DFT-r2SCAN gives Cd2GeS4 (I-42m) a hole effective mass (harmonic mean over directions) of 0.871 m_e, a Voigt–Reuss–Hill shear modulus of 14.23 GPa, a polycrystalline Young's modulus (Hill) of 37.55 GPa, an elastic modulus C11 of 49.13 GPa and an elastic modulus C12 of 22.45 GPa.
DFT-r2SCAN predicts that S (Cmcm, No. 63) (at a pressure of 3 GPa) (remark: doubtful) has a hole effective mass (harmonic mean over directions) of 0.541 m_e.
DFT-PBEsol predicts that Al4SiC4 (P63mc) (at 3 GPa) has a hole effective mass (harmonic mean over directions) of 1.087 m_e.
AM05 gives Al2SSe2 (I41md, No. 109) (at a pressure of 2 GPa) a hole effective mass (harmonic mean over directions) of 0.473 m_e.
DFT-r2SCAN predicts that Zn7STe6 (I-4m2, No. 119) has a hole effective mass (harmonic mean over directions) of 0.257 m_e.
DFT-r2SCAN gives GaAl5P5As (P3m1, No. 156) ((0001) in-plane biaxial strain of -2.4%) a hole effective mass (harmonic mean over directions) of 0.392 m_e, a ΔE vs. the undeformed cell of 15.65 meV atom⁻¹ and a mean biaxial stress (tension positive) of -5.145 GPa.
rVV10 predicts that C4H12F4O2S2Ge2 (P-1) (at 4.5 GPa) has a hole effective mass (harmonic mean over directions) of 1.871 m_e.
When SrO (Fm-3m) is measured, the shear modulus is 58.7 GPa, the Young's modulus is 146.9 GPa (240 K, Hill average of single-crystal elastic constants), the Poisson's ratio is 0.21 (cubic, 293 K, polycrystal average from single-crystal data), the longitudinal speed of sound is 5.817 km/s (rock salt, single crystal, 298 K, Hill average from single-crystal constants, ultrasonic pulse) and the transverse speed of sound is 3.43 km/s (rock salt, polycrystal). rev-vdW-DF2 predicts that rock-salt SrO (Fm-3m) has a hole effective mass (harmonic mean over directions) of 0.832 m_e, a Voigt–Reuss–Hill shear modulus of 59.54 GPa, a polycrystalline Young's modulus (Hill) of 146.7 GPa, a Hill-averaged Poisson ratio of 0.232, a polycrystalline longitudinal elastic wave velocity v_l of 5.841 km s⁻¹ and a S-wave velocity of the polycrystalline material of 3.452 km s⁻¹.
LAK gives Zn2CdSe3 (Cmc21, No. 36) a hole effective mass (harmonic mean over directions) of 0.371 m_e.
DFT-r2SCAN predicts that Mg2Cd2S3Se (R3m) has a hole effective mass (harmonic mean over directions) of 0.486 m_e.
DFT-r2SCAN predicts that AgNa2VSe4 (I-42m, No. 121) (in the KNa2VSe4 lattice) has a hole effective mass (harmonic mean over directions) of 0.840 m_e.
vdW-DF-cx gives Al2Si2O7 (P21/c, No. 14) (remark: doubtful) a hole effective mass (harmonic mean over directions) of 3.024 m_e.
mBEEF gives Ga2SiGeO6 (P31m, No. 157) a hole effective mass (harmonic mean over directions) of 1.034 m_e.
DFT-r2SCAN predicts that La3TiO4Cl5 (Pnma) (-3% biaxial strain in the (100) plane, other dimensions held) has a hole effective mass (harmonic mean over directions) of 0.902 m_e, a ΔE vs. the undeformed cell of 22.15 meV atom⁻¹ and a mean biaxial stress (tension positive) of -6.599 GPa.
SCAN predicts that Sr2AuBiO6 (C2/m, No. 12) has a hole effective mass (harmonic mean over directions) of 2.859 m_e.
DFT-PBEsol predicts that Sr3CaO12 (C2, No. 5) (+5.4% [010]/[001] shear strain) has a hole effective mass (harmonic mean over directions) of 2.241 m_e, a ΔE vs. the undeformed cell of 2.212 meV atom⁻¹ and a shearing stress of 0.985 GPa.